Simulation summary

Within transition-state theory on rev-vdW-DF2//r2SCAN+rVV10, the reaction PH3(g) + H* → PH2* + H2(g) (exchange with a surface group; the two bonds swap partners) at a surface Si atom that is rebonded to a step on hydrogen-terminated Si(001)-2×1 surface with SB steps in the rebonded configuration (in-plane supercell area 4.73 nm²) (remark: not checked against measurements) is found to have a base-10 logarithm of the per-site rate (s⁻¹, per free site) of barrier crossing from the gas at 1 Torr and 400 °C of -10.6, a base-10 logarithm of the per-site rate (s⁻¹, per free site) of barrier crossing from the gas at 1 Torr and 600 °C of -7.4, a base-10 logarithm of the per-site rate (s⁻¹, per free site) of barrier crossing from the gas at 1 Torr and 800 °C of -5.4, a base-10 logarithm of the per-site rate (s⁻¹, per free site) of barrier crossing from the gas at 1 Torr and 1000 °C of -3.9 and a log10 k (s⁻¹) for barrier crossing from the adsorbed state, 400 °C of -2.7.
Within ωB97M-V/C-PCM//B3LYP-D4, the aqueous cleavage of the Si-C bond of Si(OH)3-CH2SiH3 (a cluster model of SiC or SiCO) by HF (4 further explicit waters, etchant at 1 mol/L, dissociative path) (remark: this method missed its lab check) is found to have an effective activation Gibbs energy at 25 °C (maximum rise above the lowest preceding minimum, reactants included) of 163.5 kJ/mol and a log10 of the Eyring rate constant per bond (s⁻¹) at 25 °C and 1 M etchant of -15.9.
Within B3LYP-D4/C-PCM with no outer waters, aqueous [Ni(C2H7O7P2)(H2O)5]⁺ (octahedral, triplet, ligand bound by 1 phosphoryl O, protonated at alcohol O and phosphoryl O ×3; ligand, in any protonation state: 1-hydroxyethane-1,1-diphosphonate) is found to have a bond length from Ni to the ligand's phosphoryl O of 2.024 Å, a length of the shortest Ni–OH₂ bond of 2.078 Å and a d_max(Ni–OH2) of 2.127 Å.
Within rev-vdW-DF2, Ir(CF₃C(O)CC(CF₃)O)(CO)₂* on Ir(211) (remark: this method missed its lab check; some starts fell apart, so it may be short-lived) is found to have a formation energy E_f with respect to solid iridium and gaseous CH₄, H₂O, HF and H₂ of 10.60 eV.
Within PBEsol, the band of the rock of NH2 bonded to Si (one mode per cell) at the reacting site after the step N-H* + SiMe3Cl → N-SiMe2Cl* + CH4 on β-Si₃N₄(0001) (NH₂: 6.0 nm⁻², NH: 6.0 nm⁻²) (1.5 nm² per periodic cell) (remark: not checked against measurements; the product may have lower forms; less sure, as it couples to atoms that were held) is found to have a per-cell infrared absorption intensity for light polarized normal to the surface of 3.3 km/mol.
Within PBE0-D3(BJ), the gas-phase reaction Rh(Me-amd)(cod) + NH3 → Rh(NH2)(cod) + HMe-amd (Me-amd: N,N'-dimethylacetamidinato, cod: 1,5-cyclooctadiene) (remark: not checked against measurements; the saddle lies below the separated products; the reactants first form a complex; the barrier from the reactants' complex may be much higher) is found to have a HTS − ΣH(separated reactants) at 298 K, one step of -11.4 kJ/mol and an activation entropy at 298 K and 1 bar for a single step, relative to separated reactants of -172 J/(mol K).
Bi1 Pd1 Se1 in P2₁3 (r2SCAN-relaxed structure) was studied in PBEsol + Boltzmann transport with a constant relaxation time (remark: the same calculation in r2SCAN missed its lab check on Hall coefficients for a constant mean free path; the mean Hall coefficient's sign depends on the scattering that is assumed), where its initial slope dρ_H/dB of the ordinary Hall resistivity at 295 K (negative if electron-like) equals -4.19 ×10⁻¹⁰ m³/C.
gaseous Co(SiH3)(CO)4⁻ (doublet, anion of: tetracarbonyl(silyl)cobalt) was studied in ωB97X-D3(BJ), where its minimum Hirshfeld spin population of an individual coordinated CO equals 0.02 and its highest spin population of a single coordinated CO from Hirshfeld analysis equals 0.44.
A surface O atom (bonded to 3 Si; 3.7 Å below the adsorbate-free surface's top heavy atom) beside reacted SiPh(OMe)3 (split into C8H11O2Si (on O) and CH3O (on Si)) on surface of dried amorphous SiO₂, with exposed Si atoms under strain and 1.4 free OH per square nanometre (adsorbed at a surface density of 0.69 × 10¹⁴ per cm²) was studied in r2SCAN+rVV10 (remark: one small patch, and a learned potential made the glass; the surface is metastable, as it has a lower form; other products may be lower), where its shortest O–Si bond equals 1.71 Å and its max. O-Si bond distance equals 2.01 Å.
Within r2SCAN on r2SCAN+rVV10 geometries, a C atom (bonded to 2 H and 2 C; one of 2 alike) of intact adsorbed BuNH2 on Mo(110), with half a layer of O in threefold hollows (2×1) (coverage 0.89 per nm²) is found to have a C Bader charge (ground state) of 0.05 e and a highest minus lowest initial-state C 1s core-level shift (CLS) among like atoms of 0.25 eV.
Within r2SCAN+rVV10, the Ruddlesden-Popper phase Ca₃Hf₂O₇ (stress-free, space group Cmc21) (remark: not checked against measurements) is found to have an O-projected weight of the valence band edge of 0.94, a fraction of Hf character at the bottom of the conduction band of 0.77, a fraction of Ca character at the bottom of the conduction band of 0.16 and a fraction of O character at the bottom of the conduction band of 0.07.
hydrolysis of B(OH)₂–OB(OH)₂ (a cluster mimicking B₂O₃) at the B–O bond promoted by H₃PO₄(aq) (microsolvated by 3 extra waters, 1 mol/L etchant, associative route) was studied in r2SCAN-D4/SMD//B3LYP-D4 (remark: this method missed its lab check), where its effective activation Gibbs energy at 25 °C (maximum rise above the lowest preceding minimum, reactants included) equals 38.5 kJ/mol and its log10 of the Eyring rate constant per bond (s⁻¹) at 25 °C and 1 M etchant equals 6.0.
An O atom (neighbours Zn at 1.90 Å (which has 4 O), Zn at 1.96 Å (4 O), Zn at 1.98 Å (4 O), Zn at 2.05 Å (5 O); 2.6 Å from the defect) at interstitial H (charge -1; as H on metal; nearest metals Zn at 1.6 Å, Zn at 1.7 Å, Zn at 2.5 Å, Zn at 2.9 Å and Zn at 3.1 Å) in amorphous InGaZnO4 of low density (5.53 g/cm³) was studied in HSE06 ΔSCF on r2SCAN geometries (remark: not checked against measurements; a learned potential made the glass; usually not the lowest form at this charge; includes a lasting rearrangement of the glass; without the cell's charged background, about 0.2 eV higher per unit of positive charge), where its O 1s XPS binding energy shift vs. the mean over O atoms in the defect-free film equals -0.54 eV.
the reaction Rh(C2H4)2(Cp)* → Rh(cyclo[CCHCHCHCH])(C2H4)2* + H* on Rh(111) precovered with 5.1 O per nm² (slab cell with a surface area of 1.57 nm²) was studied in harmonic transition-state theory on rev-vdW-DF2 (remark: this method missed its lab check on clean surfaces' barriers; any barrier to entering the layer is left out; may be too fast, as any rise to the separated fragments isn't counted), where its log10 of the reactive sticking probability at 300 °C, assuming no blocking by the layer equals 0.0.
Within HSE06 on r2SCAN geometries, an In atom (bonded to 6 O at 2.14 to 2.28 Å) in amorphous In-Ga-Zn-O (In:Ga:Zn = 2:1:1) (quenched sample no. 3, free of defects) (remark: such values missed their lab check, which had only other elements; a learned potential made the glass) is found to have a quadrupole coupling constant C_Q of ¹¹⁵In of 183 MHz.
V_O near the a-HfO₂/a-InGa₃Zn₂O₈ interface (z = 4.1 Å into a-InGa₃Zn₂O₈ (z = 0 at interface 1), bonding neighbors: 1 Ga, 2 In) was studied in HSE06 (remark: one site in one model; a nearby site is lower; a lower structure may be missing; this method missed its lab check), where its spacing of the (q/q−1) and (q+1/q) charge transition levels, U_eff = ε(q/q−1) − ε(q+1/q), at q = +1 equals -0.44 eV.